Simulation summary

| Crystal | Symmetry | Case | Method | Remark | Result |
|---|---|---|---|---|---|
| the reaction Ni(CO)* → Ni* + CO* on Al/Ni-terminated NiAl(110) precovered with 4.3 Al(CH3) per nm² | - | 0.94 nm² cell | harmonic transition-state theory on r²SCAN+rVV10//rev-vdW-DF2 | the same calculation in rev-vdW-DF2 missed its lab check on clean surfaces' barriers; the barrier may be too high, as the path starts above the reactants' lowest state | log10 of the rate constant of the forward reaction in s⁻¹ at 200 °C -8.2; log10 of the rate constant of the forward reaction in s⁻¹ at 300 °C -4.5; log10 of the rate constant of the forward reaction in s⁻¹ at 400 °C -1.9; log10 of the reverse rate constant in s⁻¹ at 300 °C, per site at unit coverages 1.5 |
| outward diffusion of N at the Cu(100) surface | - | the most weakly bound atom of an adsorbed layer of 5.1 N atoms/nm² (3 per cell), with the others left on the surface, from its most stable site up to 2.15 Å deep to that on the surface | rev-vdW-DF2 + harmonic transition-state theory | not checked against measurements | log₁₀ rate constant (s⁻¹) at 200 °C 7.9; log₁₀ rate constant (s⁻¹) at 300 °C 8.8; log₁₀ rate constant (s⁻¹) at 400 °C 9.4 |
| bare monoclinic HfO2(001) | - | F atom (bonded to Hf of the surface) of reacted F2 (split into 2 × F (on Hf)), coverage 0.95 per nm² | PBEsol ΔSCF on r²SCAN+rVV10 geometries | not checked against measurements; the surface is metastable, as it has a lower form; other products may be lower | F 1s binding energy shift relative to F bonded to F in gas-phase F$_2$ -6.92 eV |
| homogeneous gas-phase protolytic reaction between VCl$_4$ and H$_2$O$_2$ producing V(OOH)Cl$_3$ and HCl | - | - | transition-state theory with Eckart tunneling on PBE0-D3(BJ)//ωB97X-D3(BJ) | the same calculation in ωB97M-V missed its lab check on rates | log10 rate constant (cm3 molecule-1 s-1, 100 °C, high-P limit) -17.0; log10 rate constant (cm3 molecule-1 s-1, 200 °C, high-P limit) -16.5; log10 rate constant (cm3 molecule-1 s-1, 300 °C, high-P limit) -16.0; log10 rate constant (cm3 molecule-1 s-1, 400 °C, high-P limit) -15.7 |
| GeTe | R3m, No. 160 | polar rhombohedral phase, uniaxial tensile stress along [2$\bar{1}$$\bar{1}$3], lateral stresses relaxed | DFT-r2SCAN | - | E$_{strain}$ at tensile strain ε = 1% 0.3 meV/atom; E$_{strain}$ at tensile strain ε = 2.5% 1.5 meV/atom; E$_{strain}$ at tensile strain ε = 5% 5.0 meV/atom; E$_{strain}$ at tensile strain ε = 7.5% 9.8 meV/atom; E$_{strain}$ at tensile strain ε = 8.8% 12.5 meV/atom; E$_{strain}$ at tensile strain ε = 9.4% 13.9 meV/atom |
| wurtzite AlN | P6$_3$mc, No. 186 | Os$_\text{Al}$ center, charge 0, spin 1/2, about Cs symmetry, nucleus: Al with 4 N at 1.88 to 1.90 Å, 3.15 Å from the atom with the most spin, mean of 2 alike | DFT-HSE06 | - | ²⁷Al C$_Q$ -1.83 MHz; asymmetry parameter η 0.36; Voronoi spin population of the atom 0.007 electrons; PAW-sphere s spin population of the atom 0.002 electrons; p contribution to the site's PAW-sphere spin magnetisation 0.001 electrons; atomic d spin population ρ$_d$ (PAW sphere) 0.001 electrons |
| solid Fe(tmeda)(C6H14N3)2 (C6H14N3 has SMILES CC[N-]N=NC(C)(C)C) | - | molecular crystal, space group Pna21, 4 formula units per primitive cell, an ordered model of a disordered crystal | PBE0-D4//rev-vdW-DF2 | the same calculation in rev-vdW-DF2 missed its lab check on differences between like compounds | vibrationless sublimation energy Δ$_{sub}$E at 0 K 106.2 kJ mol⁻¹; subl. enthalpy (298 K, ΔE$_{static}$ − 2RT approximation) 101.2 kJ mol⁻¹; D4 term of the sublimation energy excluding zero-point and thermal effects 120.2 kJ mol⁻¹ |
| Mg/Sn co-doped zinc-blende GaN (4.17% Mg and 4.17% Sn, as fractions of cation sites) | - | fully relaxed, single Ga$_{44}$Mg$_2$Sn$_2$N$_{48}$ SQS | r²SCAN+rVV10 | not checked against measurements | a-axis lattice parameter 4.516 angstrom |
| θ-Al2O3 | C2/m | vacancy of Al next to interstitial H, charge -1, spin 1/2, on the Al site with 4 O at a mean 1.77 Å, about Cs symmetry, nucleus: Al with 6 O at 1.87 to 1.97 Å, part of the defect, 3.56 Å from the atom with the most spin | PBEsol on HSE06 geometries | the isotropic part lacks core polarization | isotropic component of the aluminum-27 hyperfine interaction -3.03 MHz; b(²⁷Al) = (A$_∥$ − A$_{iso}$)/2 0.35 MHz |
| a 4-atom Mn cluster on bare InP(110) | - | lowest flat-lying form | r²SCAN+rVV10 | may include a change of the surface itself; an atom lies within the surface; its magnetic state differs between methods; the flat form isn't level | closest Mn···Mn contact within the cluster 2.77 angstrom; shortest distance to a surface P atom 2.37 angstrom; cluster charge by Bader (QTAIM) partitioning 3.26 e; Σm_Hirshfeld over the cluster atoms (spin only) 0.8 μ_B; cluster–substrate binding energy excluding the relaxation of the detached cluster (positive = bound) 8.95 eV |
| polar o-phase (Pca21) Hf$_{0.5}$Zr$_{0.5}$O$_2$(001) with RuAl(110) top and bottom contacts shorted together | - | 8 cation planes thick, ordered alloy, CsCl-type RuAl strained to fit the film, abrupt single-domain model, polarization counted from cubic fluorite, with 1/2 O removed for each outermost cation at its top interface, polarized toward the top interface | r²SCAN+rVV10 | not checked against measurements | polarisation along the film normal at mid-thickness as a proportion of its bulk value 100 % |
| monoclinic ZrO$_2$ | - | nearest-neighbor Ga$_\text{Zr}$–N$_\text{O}$ pair, lowest-energy structure taken separately for each charge | DD-r²SCAN | not checked against measurements | lowest principal elastic dipole moment at charge +2 and E$_F$ = E$_v$ (positive sign: defect expands the lattice) -3.2 eV; intermediate principal component of the defect elastic dipole in charge state +2, Fermi energy at the valence-band maximum, positive for a defect that expands the host 3.1 eV; elastic dipole tensor, max. principal value (q = +2, E$_F$ at VBM, > 0 for expansion) 6.3 eV |
| adsorbed SiH$_3$N(CH$_3$)$_2$ on tetragonal WSi$_2$(112) (Si termination, 18.5 W/nm² preadsorbed) | - | 1.24 nm² surface supercell | rev-vdW-DF2 | this method missed its lab check on clean surfaces; a pose with a barely broken bond is lower; an adsorbed state may be short-lived; it may split as it lands; the layer is metastable; it binds differently on the clean surface | adsorption energy penalty vs. the clean surface (positive = weaker binding) -2.61 eV |
| single tantalum atom on the (0001) face of rhenium | - | - | r²SCAN+rVV10 | this method missed its lab check on barriers | adatom migration barrier for hopping in the most favourable direction 0.235 eV |
| V$_2$AlC | P6$_3$/mmc, No. 194 | Pd$_\text{C}$ center | PBEsol on r²SCAN geometries | not checked against measurements | dissolution energy of Pd with bulk Pd and diamond as reference states 5.92 eV |
| bixbyite In2O3 | Ia-3 | Ga on In's site next to Si on In's site, in its lowest form at each charge | DFT-HSE06 | not checked against measurements | lowest principal elastic dipole moment at charge +1 and E$_F$ = E$_v$ (positive sign: defect expands the lattice) -21.9 eV; intermediate principal component of the defect elastic dipole in charge state +1, Fermi energy at the valence-band maximum, positive for a defect that expands the host -21.1 eV; elastic dipole tensor, max. principal value (q = +1, E$_F$ at VBM, > 0 for expansion) -10.9 eV |
| ruthenium-doped 2H-MoS$_2$ (P63/mmc) at a doping level of 7.7×10²⁰ atoms/cm³ (4.17% Mo-site substitution) | - | bulk, supercell with neutral dopants, fixed undoped r2SCAN+rVV10 lattice, Wyckoff site symmetry mm2, spin-orbit coupling omitted | LAK on r²SCAN+rVV10 geometries | not checked against measurements; another form is close in energy, and other methods may prefer it; the valence band edge is ill-defined | calculated mean position of the second-lowest impurity band in the band gap with respect to the valence band top 0.91 eV; calculated E$_{min}$ − E$_{VBM}$ of the second-lowest impurity band in the gap 0.76 eV; calculated E$_{top}$ of the second-lowest in-gap impurity band − E$_{VBM}$ 0.99 eV; occupation of the second in-gap impurity band counted up from the lowest 0.0 %; second-lowest in-gap impurity-band weight on Ru 25 %; share on Ru's neighbours of the second-lowest impurity band in the gap 13 % |
| silicon vacancy near the interface of HfO$_2$/SiO$_2$ on Si$_{0.5}$Ge$_{0.5}$(001) coherently strained to Si | - | at 7.4 Å into Si$_{0.5}$Ge$_{0.5}$ off interface 1, the Si$_{0.5}$Ge$_{0.5}$ (001) upper face bordering SiO$_2$, with bonds to 4 Si | DFT-r2SCAN | one site in one model; the defect moves or rebonds away from this site; its rebonding leaves an atom further out short of a bond; not converged with the cell's size; the same calculation in HSE06 missed its lab check | (+1/-2) charge transition level above the VBM of Si$_{0.5}$Ge$_{0.5}$ 0.00 eV |
| the reactant complex of the gas-phase oxidative addition Rh(Me-amd)(CO) + PH3 → RhH(Me-amd)(PH2)(CO) | - | singlet; Me-amd: N,N'-dimethylacetamidinate | PBE0-D3(BJ)//ωB97X-D3(BJ) | not checked against measurements | relative enthalpy ΔH at 298 K (isolated reactants taken as zero) -186.3 kJ mol⁻¹ |
| gas-phase protolysis MoCp2Cl2 + N2H4 → Mo(NH2NH)Cp2Cl + HCl | - | - | transition-state theory with Eckart tunneling on PW6B95-D3(BJ)//ωB97X-D3(BJ) | the same calculation in ωB97M-V missed its lab check on rates | log10 rate constant (cm3 molecule-1 s-1, 100 °C, high-P limit) -28.1; log10 rate constant (cm3 molecule-1 s-1, 200 °C, high-P limit) -25.4; log10 rate constant (cm3 molecule-1 s-1, 300 °C, high-P limit) -23.5; log10 rate constant (cm3 molecule-1 s-1, 400 °C, high-P limit) -22.2 |
| HfZrO4 | Pc | Sc on Hf's site next to a vacancy of O, polar orthorhombic phase, Hf and Zr in alternate (001) planes, charge 0, spin 1/2, on the O site with 2 Hf and 1 Zr at a mean 2.11 Å, about C1 symmetry, nucleus: Hf with 6 O at 2.02 to 2.22 Å, 3.61 Å from the atom with the most spin | DFT-HSE06 | the isotropic part lacks core polarization | isotropic hyperfine coupling constant of ¹⁷⁷Hf 60.5 MHz; dipolar ¹⁷⁷Hf hyperfine coupling constant T (A∥ = a$_{iso}$ + 2T) 8.08 MHz |
| amorphous InGaZnO_x (In/Ga/Zn molar ratio 1/2/1) | - | O atom (bonded to 2 In and 1 Ga at 1.82 to 2.18 Å), quenched sample no. 6, free of defects | LAK on r²SCAN geometries | such values missed their lab check; a learned potential made the glass | C_Q(¹⁷O) 4.93 MHz |
| glassy InGaZnO$_4$ | - | reaction In-O + NH3 → In-NH2 + H-O of one molecule with one In-O bond, at one 2.27 Å bond picked for a low product, with the attacked In bonded to 5 O, and the leaving O to 1 Ga, 2 Zn and 1 In at angles of 90°, 95° and 118° to the bond, at the transition state | r²SCAN+rVV10 | a learned potential made the glass; other bonds change too; the attacked bond doesn't fully break | Bader atomic charge Q of the attacked indium centre 1.87 e; Bader charge on the leaving O atom -1.29 e; AIM charge on the nitrogen atom from the reactant molecule -1.37 e; Bader charge on the transferred H atom 0.56 e |
| CuInP2S6-type monolayer of CuBiP2Se6 at the transition state of uniform reversal with its dipole like the polar form's | - | up-polarized, external out-of-plane field D/ε0, positive upward, fixed geometry | DFT-PBEsol | not checked against measurements | energy relative to its polar form at 2 V/nm 43.17 meV per 10-atom cell |